Calculated properties

At the HISS level, Pt3 Re1 Si4 Y2 in P-4m2, tetragonal (+1.5% equibiaxial strain in (001)) shows an average DOS within approximately ±0.2 eV of the Fermi level of 0.265 states/eV per atom, an energy difference ΔE with respect to the unstrained lattice of 6.628 meV/atom and an average of the two in-plane principal stresses (tension taken as positive) of 4.186 GPa.

According to PBEsol, Ta2Co in I4/mcm (-3% uniaxial strain along [110]) (remark: doubtful: the average over energy may be far from the value at the Fermi level itself, and can even change the other way) has an average DOS within approximately ±0.2 eV of the Fermi level of 0.808 states/eV per atom.

According to MACE-MPA-0 (machine-learned potential), Mo2 Ni1 Ru1 Si2 in P-4m2, tetragonal has a configurational energy (R3m ordering taken as zero) of -15.49 meV/atom.

At the HSE12 level, Fe2Si (diiron silicide) in P-3m1, trigonal (uniaxial [0001] strain of -1.6%) shows a calculated band gap E_g of 0.0 eV.

At the WC level, C2 Sc3 in P-3m1, trigonal shows a calculated band gap E_g of 0.0 eV.

At the PBEsol level, Ba4 O12 Ru2 Ta1 Zr1 in R-3m, rhombohedral (-1% equibiaxial strain in (0001)) shows a total magnetic moment per atom of 0.1 μB/atom.

At the PBEsol+DMFT level, NaLaNiCuAs2 in P-6m2 (+0.8% biaxial strain in the (0001) plane) shows a largest persistent d-electron local moment in the paramagnet of 0.151 μ_B, an instantaneous d-shell moment (maximum over sites) of 0.999 μ_B and a quasiparticle mass renormalization of 1.330.

At the PET-OMat-S (machine-learned potential) level, SrLa2Ni3Ag3 in P-62m shows a volume per atom of 23 Å^3/atom.

At the r²SCAN+D3(BJ) level, Nb1 S1 Se1 in R-3m, rhombohedral shows a density of 5.372 g/cm3, a mean NN distance of 2.535 Å, an a-axis lattice constant of 3.417 Å, a cell parameter along the c axis of 37.39 Å and a mean Nb-site bond distance (CN = 6) of 2.535 Å.

According to PET-MAD-S 1.6 (machine-learned potential), Rh1 Ta1 in R-3m, rhombohedral has a Debye temperature derived from elastic moduli of 231.3 K.

At the r²SCAN+D3(BJ) level, I6 Ta1 Zr1 in P-31m, trigonal (remark: doubtful: the cells may be in different spin or electronic states, so their differences needn't come from the stated change) shows a volume per atom of 36 Å^3/atom.

According to rev-vdW-DF2, Mo2 Pt1 Se2 Te4 in P-6m2, hexagonal (+2% equibiaxial strain in (0001)) has a calculated band gap E_g of 0.0 eV.

At the rev-vdW-DF2 level, F6 H1 Pd1 in C2/m, monoclinic (+1.5% biaxial (001) strain at constant perpendicular cell length) (remark: doubtful: the average over energy may be far from the value at the Fermi level itself, and can even change the other way) shows an average DOS within approximately ±0.2 eV of the Fermi level of 0.819 states/eV per atom.

At the HSE06+D3(BJ) level, Hf3 Se2 Te4 in P-3m1, trigonal shows a volume per atom of 27 Å^3/atom.

According to MACE-MPA-0 (machine-learned potential), HfV2C2 in R-3m has a compression modulus of 212 GPa.

According to r2SCAN, Co3 Ni2 Pt1 in P2/m, monoclinic has a volume per atom of 12 Å^3/atom.

At the LDA level, Li1 Pt1 Ta1 Zn1 in F-43m, cubic (remark: without LO-TO splitting) shows an ω_max(Γ) of 430 cm⁻¹.

According to BEEF-vdW, Co1 Ir2 in C2/m, monoclinic has a total magnetic moment per atom of 0.7 μB/atom.

According to PBEsol, ZnSnO3 (zinc tin trioxide) in R32, rhombohedral has a compression modulus of 171 GPa.

At the HSE06+BSE level, SrH4O2Br2 in C2/m shows a BSE refractive index at 589 nm of 1.729.

At the MACE-MPA-0 (machine-learned potential) level, HfNi7 in P-6m2 (+3.6% shear strain between [1-100] and [0001]) shows an energy difference ΔE with respect to the unstrained lattice of 2.657 meV/atom and a shear stress τ of 1.963 GPa.

According to MACE-MPA-0 (machine-learned potential), Pd2 Si2 Sr1 in P4/nmm, tetragonal has a second-order elastic constant C44 of 45.65 GPa, a Voigt-Reuss-Hill Poisson ratio ν_VRH of 0.324, a longitudinal wave velocity of the polycrystalline aggregate of 4.664 km s⁻¹, a shear sound speed (polycrystalline) of 2.380 km s⁻¹ and a Debye temperature derived from elastic moduli of 298.4 K.

At the GW (G0W0@r²SCAN) level, Nb1 O7 Y3 in Cmcm, orthorhombic (+0.8% equibiaxial strain in (001)) shows a calculated band gap E_g of 4.8 eV.

At the PBEsol level, ordered HfRhSb0.75As0.25 in P-43m, cubic (in the unit cell of Ti4Rh4Sb3As) (remark: doubtful: two programs disagree under PBEsol) shows a m_e* of 0.35 m₀.

According to r²SCAN+SOC, Au4 Ca1 Pt2 in I4/mmm, tetragonal (uniaxial [110] strain of +1.2%) has a calculated band gap E_g of 0.0 eV.

At the OFR2 level, Hf4 N4 W1 in I4/m, tetragonal shows an average DOS within approximately ±0.2 eV of the Fermi level of 0.171 states/eV per atom.

At the HSE06 level, Bi1 Li6 O8 Ta1 in Fmm2, orthorhombic (uniaxial [010] strain of -1%) shows a calculated band gap E_g of 3.9 eV.

At the r2SCAN level, ReRuFeAl in F-43m (remark: doubtful) shows a ΔE_f of -0.1 eV/atom.

According to r²SCAN+rVV10, C15H10O2 in P-1, triclinic (at 4.5 GPa) has a calculated lowest direct bandgap of 1.650 eV.

At the rev-vdW-DF2 level, Mo2 Re1 Te8 V1 in Imm2, orthorhombic shows a ΔE_f of -0.2 eV/atom.

At the PBEsol level, C2 V3 in Cmcm, orthorhombic shows a Debye temperature derived from elastic moduli of 840.6 K.

According to r2SCAN, Ba1 Cu1 Mg1 in P4/nmm, tetragonal has a density of 4.112 g/cm3, a mean NN distance of 2.949 Å, an a-axis lattice constant of 4.353 Å, a cell parameter along the c axis of 9.597 Å and a mean Cu-site bond distance (CN = 4) of 2.730 Å.